DFT results

[SCAN+rVV10] AlGaO3 (Cmc2_1): heat of formation = -2.67 eV atom⁻¹
[BEEF-vdW] YPdMgGe2 (I-4m2): heat of formation = -0.66 eV atom⁻¹
[DFT (PBEsol)] Sc4NbV3Si4 (I-42m): heat of formation = -0.67 eV atom⁻¹
[BLYP] AgCu (P6_3/mmc): heat of formation = 0.20 eV atom⁻¹
[DFT-LDA] Pb3GeSn2 (P3m1): heat of formation = 0.20 eV atom⁻¹
[AM05] In4SbP3 (Cm) (remark: doubtful: it includes the strain energy of another functional's geometry): heat of formation = -0.13 eV atom⁻¹
[DFT (PBEsol)] P4Te3 (R-3m): heat of formation = 0.17 eV atom⁻¹
[rVV10] VWS4 (Amm2): heat of formation = -0.94 eV atom⁻¹
[DFT-LDA] InYTe2 (R3m) (remark: doubtful: it includes the strain energy of another functional's geometry): heat of formation = -0.90 eV atom⁻¹
[r2SCAN+D3(BJ)-ATM] CdHg2ZnTe4 (I-4): heat of formation = -0.35 eV atom⁻¹
[rev-vdW-DF2] LaCu2InO4 (P-3m1): heat of formation = -1.80 eV atom⁻¹
[DFT (PBEsol)] HfGeSe (P4/nmm): heat of formation = -1.03 eV atom⁻¹
[WC] ordered Sn0.75Si0.25S2 (P-4) (remark: doubtful: it includes the strain energy of another functional's geometry): heat of formation = -0.40 eV atom⁻¹
[SevenNet-l3i5 (machine-learned potential)] ScIn3Te6 (R3): heat of formation = -0.45 eV atom⁻¹
[DFT (PBEsol)] Hf4Al2CB (P-3m1): heat of formation = -0.54 eV atom⁻¹
[HSE06 hybrid DFT] In3AlPAs3 (R3m): heat of formation = -0.41 eV atom⁻¹